Relaxed structures from a DFT study of Rh(CF3C(O)CC(CF3)O)(CO)2 adsorbed on Rh(100)

They can include metastable forms and reference structures, such as a clean host or a free molecule. Learned potentials proposed many of the starting structures, and made any amorphous part.

A slab (C7F6O4Rh126), relaxed in rev-vdW-DF2 with the first 75 atoms held:
143
Lattice="13.4753 0 0 0 13.4753 0 0 0 25" pbc="T T F"
Rh 0 0 6
Rh 2.695 0 6
Rh 5.39 0 6
Rh 8.085 0 6
Rh 10.78 0 6
Rh 0 2.695 6
Rh 2.695 2.695 6
Rh 5.39 2.695 6
Rh 8.085 2.695 6
Rh 10.78 2.695 6
Rh 0 5.39 6
Rh 2.695 5.39 6
Rh 5.39 5.39 6
Rh 8.085 5.39 6
Rh 10.78 5.39 6
Rh 0 8.085 6
Rh 2.695 8.085 6
Rh 5.39 8.085 6
Rh 8.085 8.085 6
Rh 10.78 8.085 6
Rh 0 10.78 6
Rh 2.695 10.78 6
Rh 5.39 10.78 6
Rh 8.085 10.78 6
Rh 10.78 10.78 6
Rh 1.348 1.348 7.906
Rh 4.043 1.348 7.906
Rh 6.738 1.348 7.906
Rh 9.433 1.348 7.906
Rh 12.128 1.348 7.906
Rh 1.348 4.043 7.906
Rh 4.043 4.043 7.906
Rh 6.738 4.043 7.906
Rh 9.433 4.043 7.906
Rh 12.128 4.043 7.906
Rh 1.348 6.738 7.906
Rh 4.043 6.738 7.906
Rh 6.738 6.738 7.906
Rh 9.433 6.738 7.906
Rh 12.128 6.738 7.906
Rh 1.348 9.433 7.906
Rh 4.043 9.433 7.906
Rh 6.738 9.433 7.906
Rh 9.433 9.433 7.906
Rh 12.128 9.433 7.906
Rh 1.348 12.128 7.906
Rh 4.043 12.128 7.906
Rh 6.738 12.128 7.906
Rh 9.433 12.128 7.906
Rh 12.128 12.128 7.906
Rh 0 0 9.811
Rh 2.695 0 9.811
Rh 5.39 0 9.811
Rh 8.085 0 9.811
Rh 10.78 0 9.811
Rh 0 2.695 9.811
Rh 2.695 2.695 9.811
Rh 5.39 2.695 9.811
Rh 8.085 2.695 9.811
Rh 10.78 2.695 9.811
Rh 0 5.39 9.811
Rh 2.695 5.39 9.811
Rh 5.39 5.39 9.811
Rh 8.085 5.39 9.811
Rh 10.78 5.39 9.811
Rh 0 8.085 9.811
Rh 2.695 8.085 9.811
Rh 5.39 8.085 9.811
Rh 8.085 8.085 9.811
Rh 10.78 8.085 9.811
Rh 0 10.78 9.811
Rh 2.695 10.78 9.811
Rh 5.39 10.78 9.811
Rh 8.085 10.78 9.811
Rh 10.78 10.78 9.811
Rh 4.044 1.343 11.729
Rh 6.735 1.339 11.728
Rh 9.431 1.346 11.726
Rh 1.349 1.354 11.722
Rh 12.126 1.351 11.724
Rh 4.047 4.04 11.736
Rh 9.434 4.038 11.723
Rh 12.134 4.043 11.724
Rh 6.73 4.051 11.736
Rh 6.74 6.739 11.727
Rh 9.438 6.731 11.713
Rh 12.132 6.737 11.72
Rh 1.361 6.755 11.75
Rh 1.35 9.427 11.744
Rh 4.036 9.429 11.72
Rh 6.739 9.426 11.73
Rh 9.436 9.437 11.718
Rh 12.127 9.437 11.723
Rh 1.337 12.134 11.717
Rh 4.045 12.126 11.728
Rh 6.732 12.116 11.739
Rh 9.425 12.129 11.726
Rh 12.124 12.129 11.72
Rh 1.369 4.067 11.75
Rh 4.04 6.747 11.771
Rh 13.474 0.011 13.546
Rh 5.396 2.661 13.549
Rh 8.121 5.381 13.545
Rh 8.13 8.082 13.537
Rh 10.778 8.085 13.548
Rh 13.442 8.08 13.545
Rh 13.444 10.807 13.545
Rh 2.685 13.473 13.549
Rh 2.694 2.668 13.554
Rh 8.089 2.686 13.551
Rh 10.781 2.698 13.553
Rh 13.473 2.695 13.551
Rh 10.786 5.393 13.553
Rh 13.456 5.389 13.552
Rh 5.472 8.062 13.573
Rh 5.358 10.728 13.641
Rh 2.686 10.843 13.615
Rh 8.085 10.779 13.558
Rh 10.767 10.782 13.553
Rh 5.39 13.46 13.561
Rh 8.08 13.469 13.554
Rh 10.778 13.473 13.552
Rh 2.648 5.333 13.686
Rh 5.461 5.321 13.703
Rh 2.622 8.17 13.784
C 3.183 9.683 15.153
C 4.644 9.761 15.445
Rh 4.034 6.721 15.55
C 5.69 5.428 15.591
O 5.297 8.537 15.555
C 2.749 5.18 15.655
C 2.303 8.864 15.97
F 0.559 10.562 16.085
F 13.441 8.475 16.416
O 2.292 4.563 16.546
O 6.205 5.169 16.614
C 0.98 9.362 16.58
C 5.018 10.642 16.646
F 4.442 11.866 16.572
O 2.744 7.84 16.653
F 6.356 10.813 16.741
F 4.598 10.072 17.803
F 1.154 9.536 17.901

A slab (C7F6O4Rh126), relaxed in rev-vdW-DF2 with the first 75 atoms held:
143
Lattice="13.4753 0 0 0 13.4753 0 0 0 25" pbc="T T F"
Rh 0 0 6
Rh 2.695 0 6
Rh 5.39 0 6
Rh 8.085 0 6
Rh 10.78 0 6
Rh 0 2.695 6
Rh 2.695 2.695 6
Rh 5.39 2.695 6
Rh 8.085 2.695 6
Rh 10.78 2.695 6
Rh 0 5.39 6
Rh 2.695 5.39 6
Rh 5.39 5.39 6
Rh 8.085 5.39 6
Rh 10.78 5.39 6
Rh 0 8.085 6
Rh 2.695 8.085 6
Rh 5.39 8.085 6
Rh 8.085 8.085 6
Rh 10.78 8.085 6
Rh 0 10.78 6
Rh 2.695 10.78 6
Rh 5.39 10.78 6
Rh 8.085 10.78 6
Rh 10.78 10.78 6
Rh 1.348 1.348 7.906
Rh 4.043 1.348 7.906
Rh 6.738 1.348 7.906
Rh 9.433 1.348 7.906
Rh 12.128 1.348 7.906
Rh 1.348 4.043 7.906
Rh 4.043 4.043 7.906
Rh 6.738 4.043 7.906
Rh 9.433 4.043 7.906
Rh 12.128 4.043 7.906
Rh 1.348 6.738 7.906
Rh 4.043 6.738 7.906
Rh 6.738 6.738 7.906
Rh 9.433 6.738 7.906
Rh 12.128 6.738 7.906
Rh 1.348 9.433 7.906
Rh 4.043 9.433 7.906
Rh 6.738 9.433 7.906
Rh 9.433 9.433 7.906
Rh 12.128 9.433 7.906
Rh 1.348 12.128 7.906
Rh 4.043 12.128 7.906
Rh 6.738 12.128 7.906
Rh 9.433 12.128 7.906
Rh 12.128 12.128 7.906
Rh 0 0 9.811
Rh 2.695 0 9.811
Rh 5.39 0 9.811
Rh 8.085 0 9.811
Rh 10.78 0 9.811
Rh 0 2.695 9.811
Rh 2.695 2.695 9.811
Rh 5.39 2.695 9.811
Rh 8.085 2.695 9.811
Rh 10.78 2.695 9.811
Rh 0 5.39 9.811
Rh 2.695 5.39 9.811
Rh 5.39 5.39 9.811
Rh 8.085 5.39 9.811
Rh 10.78 5.39 9.811
Rh 0 8.085 9.811
Rh 2.695 8.085 9.811
Rh 5.39 8.085 9.811
Rh 8.085 8.085 9.811
Rh 10.78 8.085 9.811
Rh 0 10.78 9.811
Rh 2.695 10.78 9.811
Rh 5.39 10.78 9.811
Rh 8.085 10.78 9.811
Rh 10.78 10.78 9.811
Rh 1.346 1.347 11.725
Rh 6.74 1.347 11.728
Rh 9.431 1.349 11.724
Rh 12.132 1.338 11.724
Rh 4.045 1.353 11.72
Rh 1.348 4.039 11.722
Rh 6.737 4.046 11.727
Rh 9.428 4.04 11.722
Rh 12.127 4.026 11.718
Rh 4.042 4.051 11.726
Rh 1.335 6.745 11.735
Rh 6.74 6.74 11.729
Rh 9.448 6.742 11.74
Rh 12.128 6.724 11.709
Rh 1.339 9.433 11.735
Rh 4.037 9.436 11.726
Rh 6.731 9.438 11.733
Rh 9.429 9.419 11.746
Rh 12.122 9.432 11.734
Rh 1.344 12.124 11.733
Rh 4.035 12.122 11.728
Rh 6.75 12.125 11.731
Rh 9.445 12.133 11.713
Rh 12.146 12.107 11.746
Rh 4.02 6.764 11.752
Rh 2.702 0.03 13.545
Rh 8.086 0.002 13.55
Rh 10.784 0.012 13.546
Rh 13.471 5.346 13.547
Rh 10.777 5.353 13.54
Rh 5.374 10.811 13.539
Rh 0.002 0.005 13.563
Rh 5.393 0.012 13.553
Rh 2.694 2.702 13.552
Rh 5.39 2.698 13.551
Rh 8.085 2.701 13.556
Rh 10.781 2.685 13.551
Rh 13.474 2.682 13.558
Rh 2.69 5.385 13.555
Rh 5.39 5.388 13.554
Rh 8.079 5.392 13.555
Rh 10.777 8.019 13.608
Rh 2.682 8.051 13.621
Rh 5.361 8.066 13.554
Rh 8.039 8.085 13.643
Rh 10.785 10.845 13.551
Rh 2.721 10.877 13.599
Rh 13.468 7.941 13.685
Rh 8.037 10.809 13.665
Rh 13.452 10.822 13.726
C -0.001 9.38 15.13
C 7.584 9.429 15.173
O 2.435 9.572 15.176
Rh 9.595 9.59 15.469
C 1.207 10.051 15.49
O 11.302 8.281 15.594
C 12.647 8.358 15.68
O 6.658 9.377 15.941
F 2.115 11.973 16.599
C 1.23 10.957 16.724
C 9.655 11.008 16.676
F 12.689 6.232 16.753
C 13.159 7.498 16.839
F 1.031 7.442 16.876
F 0.009 11.489 16.96
O 9.67 11.927 17.37
F 1.587 10.244 17.817
F 12.731 8.011 18.019

A slab (C7F6O4Rh126), relaxed in rev-vdW-DF2 with the first 75 atoms held:
143
Lattice="13.4753 0 0 0 13.4753 0 0 0 25" pbc="T T F"
Rh 0 0 6
Rh 2.695 0 6
Rh 5.39 0 6
Rh 8.085 0 6
Rh 10.78 0 6
Rh 0 2.695 6
Rh 2.695 2.695 6
Rh 5.39 2.695 6
Rh 8.085 2.695 6
Rh 10.78 2.695 6
Rh 0 5.39 6
Rh 2.695 5.39 6
Rh 5.39 5.39 6
Rh 8.085 5.39 6
Rh 10.78 5.39 6
Rh 0 8.085 6
Rh 2.695 8.085 6
Rh 5.39 8.085 6
Rh 8.085 8.085 6
Rh 10.78 8.085 6
Rh 0 10.78 6
Rh 2.695 10.78 6
Rh 5.39 10.78 6
Rh 8.085 10.78 6
Rh 10.78 10.78 6
Rh 1.348 1.348 7.906
Rh 4.043 1.348 7.906
Rh 6.738 1.348 7.906
Rh 9.433 1.348 7.906
Rh 12.128 1.348 7.906
Rh 1.348 4.043 7.906
Rh 4.043 4.043 7.906
Rh 6.738 4.043 7.906
Rh 9.433 4.043 7.906
Rh 12.128 4.043 7.906
Rh 1.348 6.738 7.906
Rh 4.043 6.738 7.906
Rh 6.738 6.738 7.906
Rh 9.433 6.738 7.906
Rh 12.128 6.738 7.906
Rh 1.348 9.433 7.906
Rh 4.043 9.433 7.906
Rh 6.738 9.433 7.906
Rh 9.433 9.433 7.906
Rh 12.128 9.433 7.906
Rh 1.348 12.128 7.906
Rh 4.043 12.128 7.906
Rh 6.738 12.128 7.906
Rh 9.433 12.128 7.906
Rh 12.128 12.128 7.906
Rh 0 0 9.811
Rh 2.695 0 9.811
Rh 5.39 0 9.811
Rh 8.085 0 9.811
Rh 10.78 0 9.811
Rh 0 2.695 9.811
Rh 2.695 2.695 9.811
Rh 5.39 2.695 9.811
Rh 8.085 2.695 9.811
Rh 10.78 2.695 9.811
Rh 0 5.39 9.811
Rh 2.695 5.39 9.811
Rh 5.39 5.39 9.811
Rh 8.085 5.39 9.811
Rh 10.78 5.39 9.811
Rh 0 8.085 9.811
Rh 2.695 8.085 9.811
Rh 5.39 8.085 9.811
Rh 8.085 8.085 9.811
Rh 10.78 8.085 9.811
Rh 0 10.78 9.811
Rh 2.695 10.78 9.811
Rh 5.39 10.78 9.811
Rh 8.085 10.78 9.811
Rh 10.78 10.78 9.811
Rh 1.354 1.331 11.739
Rh 4.044 1.346 11.734
Rh 6.724 1.34 11.75
Rh 9.426 1.349 11.727
Rh 12.135 1.345 11.729
Rh 1.345 4.046 11.716
Rh 4.046 4.04 11.723
Rh 6.738 4.04 11.726
Rh 9.431 4.043 11.728
Rh 12.124 4.043 11.722
Rh 4.04 6.73 11.734
Rh 9.428 6.735 11.726
Rh 12.131 6.738 11.728
Rh 1.361 6.756 11.748
Rh 1.358 9.436 11.73
Rh 4.041 9.423 11.712
Rh 6.749 9.414 11.704
Rh 9.441 9.431 11.719
Rh 12.134 9.444 11.74
Rh 4.034 12.129 11.718
Rh 9.435 12.132 11.723
Rh 12.126 12.136 11.732
Rh 6.748 12.153 11.71
Rh 6.715 6.752 11.755
Rh 1.361 12.112 11.765
Rh 2.691 2.721 13.546
Rh 13.468 2.71 13.55
Rh 5.476 10.779 13.512
Rh 8.089 10.777 13.535
Rh 10.745 10.784 13.548
Rh 8.084 -0.001 13.561
Rh 10.766 0.012 13.552
Rh 13.435 0.041 13.582
Rh 2.687 0.063 13.609
Rh 5.388 2.697 13.565
Rh 8.079 2.693 13.555
Rh 10.776 2.698 13.555
Rh 0.002 5.381 13.555
Rh 2.691 5.374 13.55
Rh 5.392 5.373 13.557
Rh 8.084 5.386 13.556
Rh 10.782 5.391 13.553
Rh 2.656 8.075 13.619
Rh 5.438 8.093 13.613
Rh 8.095 8.089 13.551
Rh 10.776 8.082 13.553
Rh 13.466 8.07 13.55
Rh 13.403 10.739 13.671
Rh 5.354 13.4 13.67
Rh 2.645 10.738 13.766
C 4.272 11.025 15.05
O 4.015 8.574 15.161
C 3.633 9.835 15.535
Rh 1.234 12.248 15.518
C 4.421 12.444 15.474
C 13.213 10.883 15.619
O 3.282 13.212 15.57
O 12.619 10.418 16.523
C 0.331 0.022 16.593
F 6.495 11.988 16.573
F 5.716 0.558 16.706
C 5.364 12.728 16.652
F 1.934 8.849 16.897
C 2.956 9.725 16.9
O 13.231 0.789 17.229
F 2.461 10.93 17.329
F 3.847 9.323 17.828
F 4.77 12.427 17.834

A slab (C7F6O4Rh126), relaxed in rev-vdW-DF2 with the first 75 atoms held:
143
Lattice="13.4753 0 0 0 13.4753 0 0 0 25" pbc="T T F"
Rh 0 0 6
Rh 2.695 0 6
Rh 5.39 0 6
Rh 8.085 0 6
Rh 10.78 0 6
Rh 0 2.695 6
Rh 2.695 2.695 6
Rh 5.39 2.695 6
Rh 8.085 2.695 6
Rh 10.78 2.695 6
Rh 0 5.39 6
Rh 2.695 5.39 6
Rh 5.39 5.39 6
Rh 8.085 5.39 6
Rh 10.78 5.39 6
Rh 0 8.085 6
Rh 2.695 8.085 6
Rh 5.39 8.085 6
Rh 8.085 8.085 6
Rh 10.78 8.085 6
Rh 0 10.78 6
Rh 2.695 10.78 6
Rh 5.39 10.78 6
Rh 8.085 10.78 6
Rh 10.78 10.78 6
Rh 1.348 1.348 7.906
Rh 4.043 1.348 7.906
Rh 6.738 1.348 7.906
Rh 9.433 1.348 7.906
Rh 12.128 1.348 7.906
Rh 1.348 4.043 7.906
Rh 4.043 4.043 7.906
Rh 6.738 4.043 7.906
Rh 9.433 4.043 7.906
Rh 12.128 4.043 7.906
Rh 1.348 6.738 7.906
Rh 4.043 6.738 7.906
Rh 6.738 6.738 7.906
Rh 9.433 6.738 7.906
Rh 12.128 6.738 7.906
Rh 1.348 9.433 7.906
Rh 4.043 9.433 7.906
Rh 6.738 9.433 7.906
Rh 9.433 9.433 7.906
Rh 12.128 9.433 7.906
Rh 1.348 12.128 7.906
Rh 4.043 12.128 7.906
Rh 6.738 12.128 7.906
Rh 9.433 12.128 7.906
Rh 12.128 12.128 7.906
Rh 0 0 9.811
Rh 2.695 0 9.811
Rh 5.39 0 9.811
Rh 8.085 0 9.811
Rh 10.78 0 9.811
Rh 0 2.695 9.811
Rh 2.695 2.695 9.811
Rh 5.39 2.695 9.811
Rh 8.085 2.695 9.811
Rh 10.78 2.695 9.811
Rh 0 5.39 9.811
Rh 2.695 5.39 9.811
Rh 5.39 5.39 9.811
Rh 8.085 5.39 9.811
Rh 10.78 5.39 9.811
Rh 0 8.085 9.811
Rh 2.695 8.085 9.811
Rh 5.39 8.085 9.811
Rh 8.085 8.085 9.811
Rh 10.78 8.085 9.811
Rh 0 10.78 9.811
Rh 2.695 10.78 9.811
Rh 5.39 10.78 9.811
Rh 8.085 10.78 9.811
Rh 10.78 10.78 9.811
Rh 1.356 1.343 11.725
Rh 4.05 1.315 11.733
Rh 9.451 1.343 11.703
Rh 12.144 1.349 11.719
Rh 6.732 1.352 11.737
Rh 1.348 4.043 11.726
Rh 4.043 4.032 11.73
Rh 6.748 4.042 11.747
Rh 9.427 4.038 11.738
Rh 12.131 4.044 11.72
Rh 1.344 6.738 11.726
Rh 4.045 6.73 11.733
Rh 6.74 6.733 11.734
Rh 9.42 6.729 11.737
Rh 12.121 6.742 11.723
Rh 1.342 9.43 11.72
Rh 4.048 9.442 11.732
Rh 6.733 9.43 11.732
Rh 12.118 9.433 11.727
Rh 1.348 12.128 11.724
Rh 4.05 12.128 11.736
Rh 6.739 12.134 11.735
Rh 9.423 12.137 11.739
Rh 12.131 12.127 11.722
Rh 9.409 9.455 11.753
Rh 10.826 0.003 13.548
Rh 2.696 2.683 13.548
Rh 10.815 2.698 13.54
Rh 2.662 5.389 13.548
Rh 5.379 8.086 13.542
Rh 2.665 10.774 13.546
Rh 0.012 0 13.558
Rh 0.013 2.693 13.554
Rh 5.376 2.709 13.556
Rh 8.138 2.688 13.577
Rh 8.109 5.417 13.604
Rh 10.785 5.399 13.554
Rh 13.459 5.39 13.552
Rh 2.685 8.09 13.553
Rh 8.088 8.084 13.554
Rh 10.776 8.087 13.558
Rh 13.469 8.086 13.552
Rh 5.296 10.753 13.604
Rh 8.115 10.784 13.624
Rh 10.786 10.785 13.556
Rh 13.468 10.781 13.552
Rh 2.691 13.473 13.562
Rh 5.347 0.025 13.723
Rh 8.228 0.009 13.682
Rh 5.316 5.441 13.675
C 6.791 0.033 15.128
O 6.593 11.069 15.183
Rh 6.691 4.036 15.481
C 6.118 12.301 15.493
O 7.934 2.199 15.568
C 5.05 5.175 15.608
C 7.814 0.861 15.678
O 4.326 5.477 16.487
F 4.19 11.4 16.596
C 5.208 12.282 16.724
C 8.666 0.348 16.844
F 9.939 0.796 16.752
C 7.599 5.043 16.784
F 8.702 12.475 16.896
F 4.681 0.029 16.958
O 8.139 5.717 17.544
F 5.917 11.922 17.819
F 8.16 0.798 18.018
